DFT results

| Crystal | Space group | Theory | Atomic volume [Å³/atom] |
|---|---|---|---|
| Nb3CoFe2 | P4/mmm, tetragonal | DFT (r2SCAN) | 14.6 |